First-principles data

ωB97M-V/C-PCM//B3LYP-D4 run on aqueous cleavage of the Si-H bond of SiH2(CH3)-H (a cluster model of hydrogen-rich SiC or SiCO) by water, microsolvated by 3 additional waters, in pure water, direct adduct-free channel (remark: this method missed its lab check) finished: Gibbs energy barrier at 25 °C (largest rise from the reactants or any minimum reached first) = 145.4 kJ/mol, log10 of the Eyring rate per bond in s⁻¹ (25 °C, in pure water) = -12.7
r2SCAN-D4/SMD//B3LYP-D4 run on aqueous HF-assisted H2O2 oxidation of the Si-H bond of SiH(GeH3)2-H, a cluster model for SiGe, stepwise oxidation mechanism, with 3 additional explicit waters, etchant as a preformed complex at 1 M (remark: this method missed its lab check) finished: Gibbs energy barrier at 25 °C (largest rise from the reactants or any minimum reached first) = 129.7 kJ/mol, log10 of the Eyring rate per bond in s⁻¹ (25 °C, 1 mol/L of preassociated etchant) = -9.9
ωB97M-V/C-PCM//B3LYP-D4 run on water-mediated, AcOH-assisted scission of the Si–N bond in Si(NHSiH3)2(OH)–NHSiH3 (silicon nitride cluster model) in aqueous solution, 3 additional explicit waters, etchant concentration 1 mol/L, associative mechanism, alternative to the lowest-energy path located (remark: this method missed its lab check; ωB97M-V's Si-N barriers are far below those from measured etch rates) finished: Gibbs energy barrier at 25 °C (largest rise from the reactants or any minimum reached first) = 72.3 kJ/mol
ωB97M-V/SMD//B3LYP-D4 run on wet-etch step in which H3PO4 and H3O⁺ in water jointly break the Si-O bond of the SiO2 cluster model SiF3-OSi(OH)3, second alternative pathway (not the lowest found), associative, +3 explicit H2O, 1 M etchant preassociated (remark: this method missed its lab check) finished: Gibbs energy barrier at 25 °C (largest rise from the reactants or any minimum reached first) = 65.5 kJ/mol
r2SCAN-D4/SMD//B3LYP-D4 run on Si-C bond breaking by the HF/H3O⁺ pair in the water-solvated Si(OSiH3)2(OH)-CH3 cluster model of a low-dielectric-constant organosilicate, microsolvated by 3 additional H2O, c(preassociated etchant) = 1 mol/L, associative path (remark: this method missed its lab check) finished: Gibbs energy barrier at 25 °C (largest rise from the reactants or any minimum reached first) = 152.4 kJ/mol, log10 of the Eyring rate per bond in s⁻¹ (25 °C, 1 mol/L of preassociated etchant) = -13.9
DLPNO-CCSD(T)/CBS//B3LYP-D4 plus ωB97M-V/SMD solvation run on reaction in which H2O2 oxidizes the Si-Si bond of the silicon model cluster Si(SiH3)2(OH)-SiH3 in water, 1 further explicit water, etchant at 1 mol/L, an alternative to the lowest path found, one-step oxidation (remark: this method missed its lab check) finished: Gibbs energy barrier at 25 °C (largest rise from the reactants or any minimum reached first) = 142.9 kJ/mol
r2SCAN-D4/SMD//B3LYP-D4 run on Ti(OH)3-OSi(OH)3 + OH⁻ reaction in water (Ti–O bond breaking, Ti silicate cluster model), 1 M etchant, +3 explicit H2O, hydrolytic cleavage (remark: this method missed its lab check; the vibrations don't confirm a saddle; the metal has fewer neighbors than in many solids, so may react far more easily than its film; the metal may hold too few waters; ωB97M-V's barriers on metals are below measured ones; forms with a further bridge, which can be much lower, were left out) finished: Gibbs energy barrier at 25 °C (largest rise from the reactants or any minimum reached first) = 36.7 kJ/mol, log10 of the Eyring rate per bond in s⁻¹ (25 °C, 1 mol/L of etchant) = 6.4
r2SCAN-D4/SMD//B3LYP-D4 run on B(NH2)2–NHB(NH2)2 cluster model of boron nitride with its B–N bond cleaved by HF in aqueous solution, associative attack at 1 molar etchant, with 3 more water molecules included explicitly (remark: this method missed its lab check; probably overstates the barrier, as another protonated group would leave first) finished: Gibbs energy barrier at 25 °C (largest rise from the reactants or any minimum reached first) = 39.8 kJ/mol, log10 of the Eyring rate per bond in s⁻¹ (25 °C, 1 mol/L of etchant) = 5.8